{"formula": "ScTaC", "sg": "P3̄m1, #164", "xc": "r2SCAN+rVV10", "magnetization M [μB per atom]": 0.00}
{"formula": "Pr₄Te₃I", "sg": "I4/mmm, #139", "xc": "r2SCAN meta-GGA", "remark": "4f moments left out", "magnetization M [μB per atom]": 0.00}
{"formula": "CaGe₂O₅", "sg": "P1̄, #2", "xc": "r2SCAN+rVV10", "magnetization M [μB per atom]": 0.00}
{"formula": "KNdO₂", "sg": "R3̄m, #166", "xc": "HSE06 hybrid DFT", "remark": "4f moments left out", "magnetization M [μB per atom]": 0.00}
{"formula": "Hf₂ZrAs", "sg": "Cmcm, #63", "xc": "r2SCAN meta-GGA", "magnetization M [μB per atom]": 0.00}
{"formula": "LaCoSi", "sg": "P4/nmm, #129", "xc": "r2SCAN+rVV10", "remark": "the magnetic order is undecided", "magnetization M [μB per atom]": 0.00}
{"formula": "NbIrSi", "sg": "Pnma", "xc": "r2SCAN meta-GGA", "magnetization M [μB per atom]": 0.00}
{"formula": "Al₅Se₈", "sg": "F4̄3m, #216", "xc": "r2SCAN+rVV10", "magnetization M [μB per atom]": 0.00}
{"formula": "Ti3CSb", "sg": "Imma", "xc": "r2SCAN meta-GGA", "magnetization M [μB per atom]": 0.00}
{"formula": "YbO", "sg": "Fm3̄m, #225", "xc": "r2SCAN meta-GGA", "magnetization M [μB per atom]": 0.00}
{"formula": "Ni₃ZnB₂", "sg": "C2/m, #12", "xc": "r2SCAN meta-GGA", "magnetization M [μB per atom]": 0.00}
{"formula": "Cs₁₆AgCu₁₅Se₁₆", "sg": "C2/m, #12", "xc": "HSEsol", "magnetization M [μB per atom]": 0.00}
{"formula": "Ca3AlAs3", "sg": "Pnma", "xc": "r2SCAN+rVV10", "magnetization M [μB per atom]": 0.00}
{"formula": "UH₂Br₂", "sg": "C2/m, #12", "xc": "r2SCAN+rVV10", "magnetization M [μB per atom]": 0.40}
{"formula": "SrCu₂O₄", "sg": "P4/mnc, #128", "xc": "r2SCAN meta-GGA", "magnetization M [μB per atom]": 0.00}
{"formula": "Ag₂ZnGeTe₄", "sg": "I4̄, #82", "xc": "HSE06 hybrid DFT", "magnetization M [μB per atom]": 0.00}
{"formula": "Mg₅In₂Se₈", "sg": "P3̄m1, #164", "xc": "r2SCAN+rVV10", "magnetization M [μB per atom]": 0.00}
{"formula": "GeSiSe₄", "sg": "I4̄, #82", "xc": "r2SCAN meta-GGA", "magnetization M [μB per atom]": 0.00}
{"formula": "TlCdCl₃", "sg": "Pnma, #62", "xc": "HSE06+D3", "magnetization M [μB per atom]": 0.00}
{"formula": "TiNbAlC", "sg": "P3̄m1, #164", "xc": "r2SCAN meta-GGA", "magnetization M [μB per atom]": 0.00}
{"formula": "BiSc₂O₂", "sg": "I4/mmm, #139", "xc": "r2SCAN+rVV10", "magnetization M [μB per atom]": 0.00}
{"formula": "Sn₇SiO₁₆", "sg": "C2, #5", "xc": "r2SCANh", "magnetization M [μB per atom]": 0.00}
{"formula": "Sc₂Co₃Ge₅", "sg": "Cmc2₁, #36", "xc": "r2SCAN meta-GGA", "magnetization M [μB per atom]": 0.00}
{"formula": "Fe₅In₃Si₂", "sg": "Cmcm, #63", "xc": "r2SCAN meta-GGA", "magnetization M [μB per atom]": 0.00}